Simulation summary

Task: estimate the r2SCAN meta-GGA result for C diffusion along the Σ9 (111)/(-1-15)[1-10] asymmetric tilt grain boundary in fcc Cu (remark: this method missed its lab check; metastable, as the host can rebuild around the defect).
Answer: E$_{segr}$ vs the solute in its ground-state site in bulk Cu (<0 = bound) -0.67 eV